First-principles data

[GGA-PBEsol] Rb4I3F (space group Pm-3m): G_Hill = 5.98 GPa, polycrystalline Young's modulus (Hill) = 15.37 GPa, max. Γ phonon freq. (computed cell) = 98.54 cm⁻¹, Poisson's ratio (Voigt–Reuss–Hill average) = 0.285, vL (polycrystal) = 2.399 km/s, polycrystalline shear wave velocity = 1.316 km/s
[GGA-PBEsol] CaCd2P2 (space group P-3m1): G_Hill = 37.96 GPa, polycrystalline Young's modulus (Hill) = 95.02 GPa, C11 = 127.8 GPa, C12 = 44.21 GPa, C13 = 34.41 GPa
[PET-OMAD-S (machine-learned potential)] 3R-CuAlO2, at a pressure of 4 GPa: G_Hill = 77.59 GPa, polycrystalline Young's modulus (Hill) = 205.7 GPa, C11 = 318.3 GPa, C12 = 91.52 GPa, C13 = 104.3 GPa, C33 = 609.6 GPa
[PET-OMat-S (machine-learned potential)] tetragonal ZrV2C3 (space group I4/mmm): G_Hill = 155.4 GPa, polycrystalline Young's modulus (Hill) = 383.6 GPa, C11 = 461.2 GPa, C12 = 158.7 GPa, C13 = 111.3 GPa, C33 = 479.5 GPa
[PET-OMAD-S (machine-learned potential)] rhombohedral KTlO2 (space group R-3m): G_Hill = 33.29 GPa, polycrystalline Young's modulus (Hill) = 87.40 GPa, C11 = 135.4 GPa, C12 = 74.06 GPa, C13 = 42.21 GPa, C33 = 120.1 GPa
[EAM (force field)] cubic Al3Pb (space group Pm-3m): G_Hill = 7.30 GPa, polycrystalline Young's modulus (Hill) = 20.97 GPa, max. Γ phonon freq. (computed cell) = 182.5 cm⁻¹, Poisson's ratio (Voigt–Reuss–Hill average) = 0.437, vL (polycrystal) = 3.428 km/s, polycrystalline shear wave velocity = 1.146 km/s
[GGA-PBEsol] cubic Sc3InC (space group Pm-3m), in the Ti3InC lattice: G_Hill = 136.2 GPa, polycrystalline Young's modulus (Hill) = 340.0 GPa, C11 = 445.5 GPa, C12 = 114.9 GPa, C44 = 119.6 GPa, Poisson's ratio (Voigt–Reuss–Hill average) = 0.248
[GGA-PBEsol] B2 IrAl (space group Pm-3m): G_Hill = 98.75 GPa, polycrystalline Young's modulus (Hill) = 261.5 GPa, C11 = 327.3 GPa, C12 = 208.1 GPa, C44 = 138.5 GPa, Poisson's ratio (Voigt–Reuss–Hill average) = 0.324
[PET-OMAD-S (machine-learned potential)] rhombohedral ordered Sc0.5Al0.5N (space group R3m): G_Hill = 63.72 GPa, polycrystalline Young's modulus (Hill) = 169.1 GPa, C11 = 271.6 GPa, C12 = 107.7 GPa, C13 = 97.01 GPa, C33 = 324.3 GPa
[GGA-PBEsol] trigonal MgHg2Te3 (space group P3m1): G_Hill = 12.55 GPa, polycrystalline Young's modulus (Hill) = 34.06 GPa, C11 = 61.50 GPa, C12 = 32.47 GPa, C13 = 26.71 GPa, C33 = 61.65 GPa
[PET-OMAD-S (machine-learned potential)] InAl2N2Sb (space group I-4m2): G_Hill = 30.74 GPa, polycrystalline Young's modulus (Hill) = 83.99 GPa, C11 = 133.3 GPa, C12 = 81.39 GPa, C13 = 93.36 GPa, C33 = 140.6 GPa
[MACE-MPA-0 (machine-learned potential)] trigonal VMoCSi (space group P3m1): G_Hill = 73.88 GPa, polycrystalline Young's modulus (Hill) = 194.4 GPa, C11 = 278.3 GPa, C12 = 129.2 GPa, C13 = 126.6 GPa, C33 = 260.7 GPa
[GGA-PBEsol] B1 PbSe: G_Hill = 30.31 GPa, polycrystalline Young's modulus (Hill) = 76.57 GPa, C11 = 138.5 GPa, C12 = 11.55 GPa, C44 = 17.54 GPa [measured: shear modulus = 25.9 GPa (clausthalite), Young's modulus = 65.2 GPa (rock salt, ultrasonic sound velocity), C11 = 123.7 GPa (rock salt, 298 K), C12 = 19.8 GPa (rock salt, 195.8 K), C44 = 15.91 GPa (298 K)]
[PET-OMAD-S (machine-learned potential)] cubic La4P3Te (space group Pm-3m): G_Hill = 20.11 GPa, polycrystalline Young's modulus (Hill) = 55.63 GPa, max. Γ phonon freq. (computed cell) = 193.0 cm⁻¹, enthalpy of mixing ΔH_mix from the Fm-3m end members LaTe and LaP = 21.22 meV atom⁻¹, Poisson's ratio (Voigt–Reuss–Hill average) = 0.383, vL (polycrystal) = 4.331 km/s
[PET-OMAD-S (machine-learned potential)] B2 CsBr, at a pressure of 2 GPa: G_Hill = 13.68 GPa, polycrystalline Young's modulus (Hill) = 34.79 GPa, C11 = 41.02 GPa, C12 = 17.57 GPa, C44 = 15.16 GPa, Poisson's ratio (Voigt–Reuss–Hill average) = 0.272 [measured: CsBr (CsCl type, Pm-3m) at ambient pressure: C11 = 30.7 GPa (single crystal, 298 K); CsBr (Pm-3m) at ambient pressure: C12 = 8.076 GPa (300 K), C44 = 7.49 GPa, Poisson's ratio = 0.263 (298 K, adiabatic, Hill average of single-crystal elastic constants, ultrasonic); CsBr (cubic, Pm-3m) at ambient pressure: shear modulus = 8.8 GPa (293 K, polycrystal average from single-crystal data), Young's modulus = 23 GPa (293 K, polycrystal average from single-crystal data)]
[PET-OMat-S (machine-learned potential)] half-Heusler TiNiSi: G_Hill = 90.14 GPa, polycrystalline Young's modulus (Hill) = 222.3 GPa, C11 = 256.3 GPa, C12 = 80.24 GPa, C44 = 91.58 GPa, Poisson's ratio (Voigt–Reuss–Hill average) = 0.233